{"compound": "Ti3Rh3Ni2B", "space_group": "No. 189", "method": "DFT-HSE06", "atomic volume [Å^3/atom]": 12.5}
{"compound": "Li2SrOsO6", "space_group": "Fm-3m", "method": "DFT-PBEsol", "E_f [eV atom⁻¹]": -1.45}
{"compound": "CaLaCoCu", "space_group": "No. 38", "method": "AM05", "remark": "doubtful", "⟨vF⟩ [10⁵ m/s]": 2.952}
{"compound": "Mg2SSe", "space_group": "P-4m2", "system": "+1.2% uniaxial strain along [001]", "method": "DFT-PBEsol", "energy difference ΔE with respect to the unstrained lattice [meV atom⁻¹]": 0.275, "uniaxial stress (tension positive) [GPa]": 0.315}
{"compound": "CuV2O6", "space_group": "P-1", "system": "-1% uniaxial strain along [001]", "method": "DFT-r2SCAN", "total magnetic moment per atom [Bohr magnetons per atom]": 0.11}
{"compound": "NaCl-type ZnSe", "system": "+1% (001) biaxial strain", "method": "TPSS", "average DOS within approximately ±0.2 eV of the Fermi level [states/eV per atom]": 0.320, "⟨vF⟩ [10⁵ m/s]": 4.399, "energy difference ΔE with respect to the unstrained lattice [meV atom⁻¹]": -0.517, "mean in-plane stress (negative in compression) [GPa]": 1.371}
{"compound": "YScGe2O7", "space_group": "C2", "method": "DFT-r2SCAN", "lowest Γ-point phonon frequency excluding acoustic modes (imaginary reported as negative) [1/cm]": 91.56}
{"compound": "CdZn4Se5", "space_group": "R3m", "system": "-1.5% biaxial strain in the (0001) plane", "method": "DFT-HSE06", "remark": "without LO-TO splitting", "highest Γ-point phonon frequency [1/cm]": 244}
{"compound": "Ga6AlAsSb6", "space_group": "Imm2", "system": "+1% uniaxial strain along [100]", "method": "DFT-r2SCAN", "energy difference ΔE with respect to the unstrained lattice [meV atom⁻¹]": 0.801, "uniaxial stress (tension positive) [GPa]": 0.912}
{"compound": "CsHTe", "space_group": "No. 11", "method": "DFT-PBEsol", "atomic volume [Å^3/atom]": 37.6}
{"compound": "Ga3AlPSb3", "space_group": "Cm", "system": "-2% biaxial strain in the (010) plane", "method": "PET-OMat-S (machine-learned potential)", "energy difference ΔE with respect to the unstrained lattice [meV atom⁻¹]": 7.756, "mean in-plane stress (negative in compression) [GPa]": -2.270}
{"compound": "K2BaMo2O8", "space_group": "No. 166", "system": "uniaxial [1-100] strain of +2%", "method": "DFT-r2SCAN", "unit-cell edge length a [Å]": 6.079, "c lattice constant [Å]": 21.33, "theoretical density [g/cc]": 3.961, "average distance from each atom to its closest neighbor [Å]": 1.982, "shortest center-to-vertex distance in the K coordination polyhedron [Å]": 2.673, "maximum first-shell K–neighbour separation r_max [Å]": 3.181}
{"compound": "GeSi3C4", "space_group": "P-4m2", "system": "-3% uniaxial strain along [001]", "method": "DFT-PBEsol", "atomic volume [Å^3/atom]": 10.6}
{"compound": "Hf3NbC4", "space_group": "P4/mmm", "method": "DFT-PBEsol", "elastic stiffness c33 [GPa]": 591.0, "elastic stiffness c44 [GPa]": 185.7, "Poisson's ratio (Voigt–Reuss–Hill average)": 0.194, "longitudinal wave speed cL in a polycrystal [km/s]": 6.758, "shear sound speed (polycrystalline) [km/s]": 4.163, "Debye temperature from elastic constants [K]": 599.1}
{"compound": "Ge2AsPSe2", "space_group": "No. 2", "method": "rVV10", "atomic volume [Å^3/atom]": 25.2}
{"compound": "t-Se", "method": "DFT (LDA)", "calculated energy band gap [eV]": 1.17, "expt.": "band gap 1.74 eV (hexagonal, 300 K, direct)"}
{"compound": "YPd2Al", "space_group": "No. 194", "system": "+3.38% shear deformation between [11-20] and [1-100]", "method": "optB86b-vdW", "average DOS within approximately ±0.2 eV of the Fermi level [states/eV per atom]": 0.559, "energy difference ΔE with respect to the unstrained lattice [meV atom⁻¹]": 2.283, "shear stress [GPa]": 1.194}
{"compound": "Ti5Ga", "space_group": "No. 65", "method": "DFT-PBEsol", "atomic volume [Å^3/atom]": 16.0}
{"compound": "Ag2CrInO4", "space_group": "C2/m", "method": "evGW@r2SCAN", "remark": "not the ground state", "calculated energy band gap [eV]": 2.16}
{"compound": "BaMnSn", "space_group": "No. 129", "method": "optB88-vdW", "total magnetic moment per atom [Bohr magnetons per atom]": 0.00}
{"compound": "Ag2CuTaTe4", "space_group": "No. 111", "system": "at a pressure of 3 GPa", "method": "DFT-PBEsol", "static dielectric constant": 10.3}
{"compound": "Cd2MgZn3O6", "space_group": "No. 1", "method": "MACE-MPA-0 (machine-learned potential)", "compression modulus [GPa]": 109}
{"compound": "Mo2PtS6", "space_group": "No. 12", "method": "rVV10", "remark": "without LO-TO splitting", "highest Γ-point phonon frequency [1/cm]": 420}
{"compound": "NaAgS", "space_group": "No. 216", "method": "PBEsol+D3(BJ)", "lowest Γ-point phonon frequency excluding acoustic modes (imaginary reported as negative) [1/cm]": 142.2}